With r2SCAN, we obtain for CrB-type NbB in Cmcm, No. 63 (remark: not checked against measurements) a ρ₀λ product along a (constant mean free path approximation) of 19.0 ×10⁻¹⁶ Ω m², a ρ₀λ product along b (constant mean free path approximation) of 12.9 ×10⁻¹⁶ Ω m², a (ρ₀λ)_c, constant mean free path of 12.6 ×10⁻¹⁶ Ω m² and a (ρ₀λ)_avg, average over transport directions, constant mean free path of 14.3 ×10⁻¹⁶ Ω m². With HSE06, we obtain for intermetallic LiIrIn2 in Fm-3m, No. 225 (r2SCAN lattice parameters and atomic positions) a ρ₀λ figure of merit in the constant-mean-free-path approximation of 9.72 ×10⁻¹⁶ Ω m².